DFT results

ωB97X-D3(BJ) run on the gas-phase abstraction CoCl2 + SiCl3 → CoCl + SiCl4 finished: Co–Cl interatomic distance for the bond that reacts in the first reactant = 2.09 Å, Mayer bond order in reactant 1 of the Co–Cl bond involved in the reaction = 1.13, Hirshfeld atomic charge on cobalt in reactant 1 = 0.44 e
ωB97X-D3(BJ) run on protonolysis reaction CoCl₂(g) + H₂O₂(g) → Co(OOH)Cl(g) + HCl(g) finished: Co–Cl interatomic distance for the bond that reacts in the first reactant = 2.09 Å, Mayer bond order in reactant 1 of the Co–Cl bond involved in the reaction = 1.13, Hirshfeld atomic charge on cobalt in reactant 1 = 0.44 e, bond distance d(H–O) (reactant 2, reacting bond) = 0.97 Å, second-reactant Mayer bond order for the H–O bond that undergoes reaction = 0.98
ωB97X-D3(BJ) run on CoCl₂(g) + CH₃CH(CH₃)OH(g) → Co(CH₃CH(CH₃)O)Cl(g) + HCl(g) finished: Co–Cl interatomic distance for the bond that reacts in the first reactant = 2.09 Å, Mayer bond order in reactant 1 of the Co–Cl bond involved in the reaction = 1.13, Hirshfeld atomic charge on cobalt in reactant 1 = 0.44 e, bond distance d(H–O) (reactant 2, reacting bond) = 0.96 Å, second-reactant Mayer bond order for the H–O bond that undergoes reaction = 0.98